{"compound": "bare Cu(111)", "system": "reaction C4H10O3P* → C4H10O2P* + O* at a full inhibitor layer of butylphosphonic acid (bound by BuPO3H2 → PC4H10O3* + ½ H2; 5.4 per nm²), 1.48 nm² cell", "method": "rev-vdW-DF2//r²SCAN+rVV10", "remark": "r2SCAN+rVV10 missed its lab check on layers' densities and losses; other bonds change too", "activation barrier [eV]": 2.26}
{"compound": "amorphous TiO2 with 4.1 OH per nm²", "system": "MoCl5 adsorbed on a full inhibitor layer of bis(dimethylamino)dimethylsilane (bound by SiMe2(NMe2)2 + H* → SiC4H12N* + C2H7N; 2.0 per nm²), 1.46 nm² cell", "method": "rev-vdW-DF2//r²SCAN+rVV10", "remark": "not checked against measurements; one patch of a glass that a learned potential made; the adsorbed precursor is ionized, so this holds only at about one per cell", "molecular adsorption energy (negative if bound) [eV]": -0.74}
{"compound": "amorphous InGaO_x (In/Ga = 1/1)", "system": "Ga atom (neighbours O at 1.82, 1.83, 1.84 and 1.92 Å; nearest metal In at 2.77 Å), quenched sample no. 3, free of defects", "method": "LAK ΔSCF on r²SCAN geometries", "remark": "not checked against measurements; a learned potential made the glass", "core-level Ga 2p binding-energy shift (relative to its element's mean in the defect-free film) [eV]": 0.10}
{"compound": "carbon", "space_group": "Fd-3m", "system": "90° partial dislocation of Shockley type, Burgers vector 1/6⟨112⟩, line along ⟨110⟩, glide plane (111), core structure: glide set, with the single-period reconstruction, dipole array with cores 12 Å apart", "method": "DFT (r2SCAN)", "remark": "not checked against measurements", "core energy (core radius b) [eV/Å]": 0.813, "line energy (core, elastic and stacking fault parts) [eV/Å]": 2.225, "prelogarithmic elastic factor [eV/Å]": 0.618, "excess volume per unit length [Å³/Å]": 0.9}
{"compound": "titanium trialuminide", "space_group": "I4/mmm", "system": "(110)-oriented surface, outer planes as cut: AlTi/Al2/AlTi/Al2 at depths of 0.0/1.4/2.7/4.1 Å, axes: 3.8 × 3.8 × 8.6 Å", "method": "optB88-vdW//rev-vdW-DF2", "remark": "not checked against measurements", "work function [eV]": 4.31}
{"compound": "a-InGaZnO4 (cooling rate 270 K/ps)", "system": "O atom (bonded to 1 Ga and 3 Zn; 2.69 Å from the defect) at interstitial H (charge +1; as a hydroxyl; nearest metals Ga at 2.3 Å, Zn at 2.5 Å, Zn at 2.7 Å, In at 2.8 Å and In at 3.5 Å)", "method": "HSE06 on r²SCAN geometries", "remark": "such values missed their lab check; a learned potential made the glass; includes a lasting rearrangement of the glass", "quadrupole coupling C_Q of ¹⁷O [MHz]": -2.44}
{"compound": "rutile SnO2", "space_group": "P42/mnm", "system": "F on O's site next to a vacancy of Sn, charge -3, atom: Sn with 5 O at 1.93 to 2.11 Å and 1 F at 2.08 Å, 2.1 Å from the defect", "method": "HSE06 ΔSCF on r²SCAN geometries", "remark": "such values missed their lab check, which had only other elements", "core-level Sn 3d binding-energy shift (relative to the perfect crystal) [eV]": -0.99}
{"compound": "gas-phase reaction Al(EtCp)Cl2 → AlHCl2 + cyclo[C(CHCH3)CHCHCHCH]", "method": "rev-vdW-DF2//PBE0-D3(BJ)", "remark": "not checked against measurements", "reaction enthalpy at 298 K [kJ/mol]": 163.0}
{"compound": "gaseous OsO4⁺", "system": "doublet, cation of: osmium tetroxide", "method": "ωB97X-D3(BJ)", "Hirshfeld charge on the Os atom [e]": 1.15, "least positive Hirshfeld charge on one O atom [e]": -0.08, "most positive Hirshfeld charge on one O atom [e]": 0.03, "Hirshfeld spin population on the Os atom": -0.12, "lowest Hirshfeld spin population on one O atom": -0.07, "highest Hirshfeld spin population on one O atom": 0.83}
{"compound": "bare C54-TiSi2(001)", "system": "surface Ti atom (bonded to H and 8 Si; level with the adsorbate-free surface's top heavy atom) beside intact adsorbed SiH2Cl2, coverage 0.64 per nm²", "method": "RPBE ΔSCF on r²SCAN+rVV10 geometries", "remark": "its lab check passed, but had no case like this; the thin slab distorts; the surface is metastable, as it has a lower form; at best metastable, as a reacted form is lower", "core-level Ti 2p3/2 binding-energy shift (relative to the substrate's own line) [eV]": 0.51}
{"compound": "180° domain wall on the (11-20) plane in wurtzite InN", "system": "(11-20) armchair IDB, εxx = εyy = -4% with z ∥ c", "method": "HSE06 on r²SCAN+rVV10 geometries", "remark": "not checked against measurements", "wall energy [mJ/m²]": 289.5, "barrier for the whole wall to move one step [mJ/m²]": 321.8}
{"compound": "bare Mo(110) versus bare amorphous HfO2", "system": "initial uptake of MoCl5 after the inhibitor aniline (100 Pa; a layer with a one-molecule gap in each cell wherever it stays), precursor at 10 Pa", "method": "transition-state theory on optB88-vdW//r²SCAN+rVV10 (no better than guessing on published processes)", "remark": "r2SCAN+rVV10 missed its lab check on sticking probabilities; first steps on ideal surfaces, not a film's selectivity; one patch of a glass that a learned potential made; this approach missed its lab check on selectivity; uptake on Mo(110) may be too high; uptake on bare HfO2 may be too high", "log10 of the uptake rate on Mo(110) over that on bare HfO2 (400 °C)": 0.0, "log10 of the uptake rate on Mo(110) over that on bare HfO2 (550 °C)": 0.0}
{"compound": "hydrogenated a-SiC containing 42 atom % H (Si40C44H60 supercell)", "system": "reaction Si-Si + H2O → Si-OH + H-Si of one molecule with one Si-Si bond, average of 3 typical bonds", "method": "r²SCAN+rVV10", "remark": "barely checked against measurements; the glass is a bond-switching model; probably about 0.2 eV too low, to judge by coupled cluster on molecules; many such bonds gave no path", "transition-state energy (relative to the free gas and the empty glass) [eV]": 2.53, "activation barrier (from the molecule's lowest state beside the bond) [eV]": 2.81}
{"compound": "In-Ga-Zn oxide (amorphous, 1:1:2 metal atomic ratio)", "system": "O atom (bonded to 1 In, 2 Ga and 1 Zn; to 1 In and 2 Ga without the defect; 3.40 Å from the defect) at an O vacancy holding one H (charge -1; as H on metal; the missing O was bonded to 1 In, 1 Ga and 2 Zn; nearest metals Zn at 2.1 Å, In at 2.3 Å, Zn at 2.3 Å, Ga at 2.5 Å and Ga at 3.4 Å)", "method": "DFT (r2SCAN)", "remark": "not checked against measurements; a learned potential made the glass; metals trap two of the electrons, and in HSE06 such forms are almost never as stable as charge +1; includes a lasting rearrangement of the glass; without the cell's charged background, about 0.2 eV higher per unit of positive charge; with the core hole its sign may differ", "initial-state O 1s binding-energy shift (relative to its element's mean in the defect-free film) [eV]": 1.19, "initial-state O 1s binding-energy shift (relative to the same atom without the defect) [eV]": 0.42}
{"compound": "Os on Re(0001) in pseudomorphic registry", "method": "RPBE", "remark": "the same calculation in r2SCAN+rVV10 missed its lab check on wetting", "energy per atom to add monolayer 1 from the unstrained bulk metal (negative if it wets) [eV]": -0.17, "energy per atom to add monolayer 2 from the unstrained bulk metal [eV]": 0.24, "energy per atom to add monolayer 3 from the unstrained bulk metal [eV]": -0.01, "change in surface energy from the first monolayer, against the bulk metal [J/m²]": -0.41, "binding energy per atom of the first monolayer against free atoms (positive if bound) [eV]": 7.77, "energy per atom to bury the first monolayer under the substrate's top layer [eV]": 0.12}
{"compound": "single W atom adsorbed on monolayer MoTe2", "method": "r²SCAN+rVV10", "remark": "the adatom is metastable, as it's lower once it enters or rearranges the surface", "distance to the nearest Te atom (at its lowest site) [Å]": 2.70, "height above the clean surface's outermost atom (at its lowest site) [Å]": 1.67, "Bader charge (at its lowest site) [e]": 0.29, "magnitude of its Hirshfeld spin moment (at its lowest site) [μB]": 4.08}
{"compound": "PdSbTe", "space_group": "P213", "system": "r2SCAN structure", "method": "hybrid DFT (HSE06)", "mean Fermi velocity [×10⁵ m/s]": 6.38}
{"compound": "pair of neutral Tc and Lu atoms in vacuum", "system": "most stable electronic state found, E = 0 for the dissociated atoms", "method": "scalar-relativistic ωB97M-V", "remark": "not checked against measurements", "interaction energy (0.35 Å apart) [eV]": 10210.9, "interaction energy (0.4 Å apart) [eV]": 6984.2, "interaction energy (0.45 Å apart) [eV]": 4889.2, "interaction energy (0.5 Å apart) [eV]": 3431.3, "interaction energy (0.6 Å apart) [eV]": 1790.9, "interaction energy (0.7 Å apart) [eV]": 1010.3}
{"compound": "(0001) surface of β-Si3N4 terminated by NH2 (6.0 nm⁻²) and NH (6.0 nm⁻²)", "system": "etch step (*N)2(*NH)Si(SH) + HF(g) + H2O(g) → (*N)2(*NH)SiF + H2O(g) + H2S(g) (HF replacing SH, with H2O as the proton's relay), 1.50 nm² surface cell", "method": "transition-state theory on HSE06-D3(BJ)//r²SCAN+rVV10 with a ωB97M-V cluster correction", "remark": "r2SCAN+rVV10 missed its lab check on barriers; a barrierless path may exist; a higher saddle may lie on the way; a lower adsorbed state, with the proton already passed, may exist", "log10 of the rate constant of crossing the barrier in s⁻¹ (from the adsorbed state, 25 °C)": -16.3, "log10 of the rate constant of crossing the barrier in s⁻¹ (from the adsorbed state, 250 °C)": -4.0, "log10 of the rate constant of crossing the barrier in s⁻¹ (from the adsorbed state, 600 °C)": 2.6}
{"compound": "wurtzite ZnO", "space_group": "P63mc", "system": "N on O's site next to interstitial Zn, charge +2, spin 1/2, about C1 symmetry, nucleus: O with 4 Zn at 1.94 to 1.99 Å, 3.18 Å from the atom with the most spin", "method": "PBEsol on HSE06 geometries", "isotropic ¹⁷O hyperfine coupling a [MHz]": -5.69, "axial ¹⁷O hyperfine coupling b (A∥ = a + 2b) [MHz]": -8.58, "quadrupole coupling eQVzz/h of ¹⁷O [MHz]": -0.57, "net spin on the atom (in its Voronoi cell) [electrons]": 0.052}
{"compound": "gaseous Co(OH)2", "system": "name: dihydroxocobalt", "method": "ωB97M-V//ωB97X-D3(BJ)", "Co 3d share of the extra electron's orbital in the relaxed anion [%]": 93, "root-mean-square radius of the extra electron's orbital in the relaxed anion [Å]": 0.9}
{"compound": "alpha-aluminum oxide", "system": "C-on-Al substitution (C_Al), charge +3, spin 1, about C1 symmetry, nucleus: O with 3 Al at 1.79 to 1.86 Å, 2.67 Å from the atom with the most spin", "method": "PBEsol on HSE06 geometries", "isotropic ¹⁷O hyperfine coupling a [MHz]": -5.46, "axial ¹⁷O hyperfine coupling b (A∥ = a + 2b) [MHz]": -8.69, "quadrupole coupling eQVzz/h of ¹⁷O [MHz]": 2.44, "net spin on the atom (in its Voronoi cell) [electrons]": 0.132}
{"compound": "pristine Mo(110)", "system": "surface Mo atom (bonded to 10 Mo, and to 3 C of the adsorbate; 0.1 Å above the adsorbate-free surface's top heavy atom) beside intact adsorbed acetylacetone (enol), adsorbate coverage of 0.89 per nm²", "method": "RPBE ΔSCF on r²SCAN+rVV10 geometries", "remark": "its lab check passed, but had no case like this", "core-level Mo 3d5/2 binding energy (from the Fermi level, calibrated to one measured line) [eV]": 227.79, "core-level Mo 3d5/2 binding-energy shift (relative to the substrate's own line) [eV]": -0.11}
{"compound": "wurtzite cadmium selenide", "space_group": "P6_3mc", "system": "Ti-on-Cd substitution (Ti_Cd)", "method": "hybrid DFT (HSE06)", "remark": "this method missed its lab check on levels", "emission width at 300 K (electron capture at charge +2) [eV]": 0.35}